Calculated properties

[HSE] Ba2SrMn2O8 (R-3m), -0.75% biaxial strain in the (0001) plane: largest spin moment on one atom = 1.619 μB, energy relative to the unstrained cell = 0.702 meV/atom, mean in-plane stress, positive in tension = -1.001 GPa
[GGA-PBEsol] trigonal Sr2CoZnO2Se2 (P3m1, No. 156) (remark: not the ground state): largest spin moment on one atom = 2.115 μB